First-principles data

Formula & Case & Method & Remark & Result \\
\hline
Cu-site Zr in amorphous Cu$_{50}$Ta$_{50}$ & avg. over sites & PBEsol on r2SCAN geometries & not checked against measurements; a learned potential made the glass; only 2 sites gave a value & E$_{sub}$ (vs. bulk Zr and bulk Cu) 0.59 eV \\
Al-terminated NiAl(100) slab with In substituted at one Al site 2.9 Å below the surface & - & RPBE on rescaled rev-vdW-DF2 geometries & the same calculation in rev-vdW-DF2 missed its lab check on pure metals; the clean slab may be magnetic & formation energy of substitutional In at the Al site relative to InH$_3$(g) − 3/2 H$_2$(g) and Al(s) -0.24 eV \\
Ru-site Pt in amorphous Ru$_{80}$P$_{20}$ & avg. over sites & PBEsol on r2SCAN geometries & not checked against measurements; a learned potential made the glass & E$_{sub}$ (vs. bulk Pt and bulk Ru) -0.17 eV \\
CoSi(100) slab with one Pd atom substituted at the Si site 0.6 Å below its Co/Si-terminated surface & - & RPBE on rescaled rev-vdW-DF2 geometries & the same calculation in rev-vdW-DF2 missed its lab check on pure metals; the clean slab may be magnetic & E$_{sub}$ (Pd replacing Si, solid Pd and Si as references) 1.53 eV \\
Ti-site Bi in amorphous Ti$_{38}$B$_{25}$N$_{37}$ & avg. over sites & PBEsol on r2SCAN geometries & not checked against measurements; a learned potential made the glass & E$_{sub}$ (vs. bulk Bi and bulk Ti) 5.63 eV \\
Zr in place of one Cu atom 4.1 Å below the Cu(111) surface & - & RPBE on rescaled rev-vdW-DF2 geometries & the same calculation in rev-vdW-DF2 missed its lab check on pure metals & E$_{sub}$ (Zr replacing Cu, solid Zr and Cu as references) 0.43 eV \\
Hf in place of one Mo atom in the top plane of the Mo(111) surface & - & rev-vdW-DF2 & this method missed its lab check on pure metals & E$_{sub}$ (Hf replacing Mo, solid Hf and Mo as references) -0.85 eV; ΔE$_{seg}$ (this site minus the equivalent site at 5.2 Å depth) -0.69 eV \\
one tantalum atom replacing a host atom 1.9 Å beneath the (0001) face of ferromagnetic cobalt & - & RPBE on rescaled rev-vdW-DF2 geometries & the same calculation in rev-vdW-DF2 missed its lab check on pure metals & Ta-on-Co substitutional formation energy E$_{form}$ with chemical potentials from the elemental solids (Co ferromagnetic) 0.03 eV; ΔE$_{seg}$ (this site minus the equivalent site at 4.0 Å depth) -0.06 eV \\
Ru-site Na in amorphous Ru$_{70}$Ta$_{30}$ & avg. over sites & r2SCAN & not checked against measurements; a learned potential made the glass & E$_{sub}$ (vs. bulk Na and bulk Ru) 2.73 eV \\
Si-terminated ZrSi$_2$(021) slab with S substituted at one Si site 5.3 Å below the surface & cell axes ordered c < a < b & rev-vdW-DF2 & this method missed its lab check on pure metals & substitution energy of S for Si (S referenced to gas-phase H$_2$S minus H$_2$, Si to solid Si) -0.14 eV \\
Ti-site Hf in amorphous Ti$_{38}$B$_{25}$N$_{37}$ & avg. over sites & PBEsol on r2SCAN geometries & not checked against measurements; a learned potential made the glass & E$_{sub}$ (vs. bulk Hf and bulk Ti) 0.33 eV \\
Ta in place of one Si atom 5.1 Å below the Si-terminated C49-TiSi2(021) surface & axes a < c < b & r2SCAN+rVV10 on rescaled rev-vdW-DF2 geometries & the same calculation in rev-vdW-DF2 missed its lab check on pure metals; the real surface would probably be partly covered by its own adatoms & E$_{sub}$ (Ta replacing Si, solid Ta and Si as references) 2.33 eV \\
substitutional Ag replacing one Si atom at a depth of 0.6 Å beneath the Si-terminated hexagonal MoSi$_2$(10$\bar{1}$1) surface & - & rev-vdW-DF2 & this method missed its lab check on pure metals & E$_{sub}$ (Ag replacing Si, solid Ag and Si as references) 0.92 eV; ΔE$_{seg}$ (this site minus the equivalent site at 4.5 Å depth) -1.50 eV \\
Zr on Ta's site in amorphous Ru37Ta37N26 & mean over sites & RPBE on r2SCAN geometries & not checked against measurements; a learned potential made the glass; only 2 sites gave a value & E$_{sub}$ (vs. bulk Zr and bulk Ta) -0.67 eV \\
substitutional H atom in the top layer of W(100) & side-of-vacancy site for H, vacancy formation energy included & r2SCAN+rVV10 on rescaled rev-vdW-DF2 geometries & the same calculation in rev-vdW-DF2 missed its lab check on pure metals; metastable, as the impurity lies lower away from the site & ΔE$_{sub}$ for H replacing W, gas-phase ½ H$_2$ and solid W references -0.12 eV; ΔE$_{seg}$ (this site minus the equivalent site at 4.6 Å depth) -3.75 eV \\
Ta-site Ga in amorphous Ni$_{50}$Ta$_{50}$ & avg. over sites & RPBE on r2SCAN geometries & not checked against measurements; a learned potential made the glass; only 2 sites gave a value & E$_{sub}$ (vs. bulk Ga and bulk Ta) -0.51 eV \\
Sb_Si defect 3.4 Å beneath the Si/Ti-terminated (210) surface of TiSi & a > c > b & r2SCAN+rVV10 on rescaled rev-vdW-DF2 geometries & the same calculation in rev-vdW-DF2 missed its lab check on pure metals & formation energy of substitutional Sb at the Si site relative to SbH$_3$(g) − 3/2 H$_2$(g) and Si(s) 0.62 eV; ΔE$_{seg}$ (this site minus the equivalent site at 5.0 Å depth) 0.08 eV \\
Y on W's site in amorphous W64B20N16 & mean over sites & r2SCAN & not checked against measurements; a learned potential made the glass & E$_{sub}$ (vs. bulk Y and bulk W) 0.65 eV \\
Pd-doped Nb(110) (one substitutional dopant, site 4.6 Å below the surface) & - & BEEF-vdW on rescaled rev-vdW-DF2 geometries & the same calculation in rev-vdW-DF2 missed its lab check on pure metals & E$_{sub}$ (Pd replacing Nb, solid Pd and Nb as references) -0.74 eV \\
Zn_N in the outermost plane of the TiN(100) surface & zinc relaxes away from the ideal site & BEEF-vdW on rescaled rev-vdW-DF2 geometries & the same calculation in rev-vdW-DF2 missed its lab check on pure metals; run without spin, though it may be magnetic & energy to substitute Zn for N, with Zn from Zn(s) and N released as gaseous NH$_3$ minus 3/2 H$_2$ 2.25 eV; ΔE$_{seg}$ (this site minus the equivalent site at 4.3 Å depth) -3.95 eV \\
Rh in place of one Ru atom 4.2 Å below the Ru/Si-terminated CsCl-type RuSi(110) surface & - & BEEF-vdW on rescaled rev-vdW-DF2 geometries & the same calculation in rev-vdW-DF2 missed its lab check on pure metals & E$_{sub}$ (Rh replacing Ru, solid Rh and Ru as references) -0.03 eV \\
Zr-site Pd in amorphous Zr$_{41}$Si$_{11}$N$_{48}$ & avg. over sites & r2SCAN & not checked against measurements; a learned potential made the glass & E$_{sub}$ (vs. bulk Pd and bulk Zr) 3.01 eV \\
single F-for-Ni substitution in the top atomic plane of a ferromagnetic Ni(100) slab & fluorine relaxes away from the ideal site & r2SCAN+rVV10 on rescaled rev-vdW-DF2 geometries & the same calculation in rev-vdW-DF2 missed its lab check on pure metals & substitution energy with F referenced to HF(g) − ½ H$_2$(g) and Ni to ferromagnetic bulk Ni -0.61 eV; ΔE$_{seg}$ (this site minus the equivalent site at 5.2 Å depth) -3.57 eV \\
Sc_Al in RhAl(110) (top surface layer, Al/Rh-terminated) & - & r2SCAN+rVV10 on rescaled rev-vdW-DF2 geometries & the same calculation in rev-vdW-DF2 missed its lab check on pure metals & E$_{sub}$ (Sc replacing Al, solid Sc and Al as references) -0.33 eV; ΔE$_{seg}$ (this site minus the equivalent site at 4.3 Å depth) -0.56 eV \\
substitutional Pd atom in the top layer of Ta(110) & - & rev-vdW-DF2 & this method missed its lab check on pure metals & E$_{sub}$ (Pd replacing Ta, solid Pd and Ta as references) -1.14 eV; ΔE$_{seg}$ (this site minus the equivalent site at 4.6 Å depth) -0.32 eV \\
Nb in place of one Si atom in the top plane of the Si/Ti-terminated Ti5Si3(0001) surface & - & rev-vdW-DF2 & this method missed its lab check on pure metals & E$_{sub}$ (Nb replacing Si, solid Nb and Si as references) 2.69 eV; ΔE$_{seg}$ (this site minus the equivalent site at 5.1 Å depth) -0.62 eV \\
Ta-site Ge in amorphous Ta$_{39}$Al$_{14}$N$_{47}$ & avg. over sites & RPBE on r2SCAN geometries & not checked against measurements; a learned potential made the glass & E$_{sub}$ (vs. bulk Ge and bulk Ta) 2.28 eV \\
CoSi$_2$(111) slab with one Pd atom substituted at the Co site 3.8 Å below its Si-terminated surface & - & BEEF-vdW on rescaled rev-vdW-DF2 geometries & the same calculation in rev-vdW-DF2 missed its lab check on pure metals; the thin clean slab is slightly more stable with its upper planes slid & Pd-on-Co substitutional formation energy E$_{form}$ with chemical potentials from the elemental solids (Co ferromagnetic) 0.82 eV \\
Ru-site Sn in amorphous Ru$_{50}$Zr$_{50}$ & avg. over sites & r2SCAN & not checked against measurements; a learned potential made the glass & E$_{sub}$ (vs. bulk Sn and bulk Ru) -0.26 eV \\
Ta-site Be in amorphous Ru$_{37}$Ta$_{37}$N$_{26}$ & avg. over sites & PBEsol on r2SCAN geometries & not checked against measurements; a learned potential made the glass; only 2 sites gave a value & E$_{sub}$ (vs. bulk Be and bulk Ta) 1.69 eV \\
Sc-doped Pd(100) (one substitutional dopant, site 3.9 Å below the surface) & - & BEEF-vdW on rescaled rev-vdW-DF2 geometries & the same calculation in rev-vdW-DF2 missed its lab check on pure metals & E$_{sub}$ (Sc replacing Pd, solid Sc and Pd as references) -3.72 eV \\
Nb-doped Ru(10$\bar{1}$1) (one substitutional dopant, site 4.4 Å below the surface) & - & BEEF-vdW on rescaled rev-vdW-DF2 geometries & the same calculation in rev-vdW-DF2 missed its lab check on pure metals & E$_{sub}$ (Nb replacing Ru, solid Nb and Ru as references) -0.63 eV \\